formula & symmetry & case & theory & total energy per atom referenced to zero strain [meV per atom] & average of the two in-plane principal stresses (tension taken as positive) [GPa] \\
\hline
Ag2CuSn & P2_1/m & +3% (001) biaxial strain, out-of-plane dimension fixed & PET-MAD-S 1.6 (machine-learned potential) & 17.21 & 4.958 \\
BrClCs2 & P4/mmm & (001)-plane biaxial strain: +2.4% & PET-OMAD-S (machine-learned potential) & 4.573 & 0.828 \\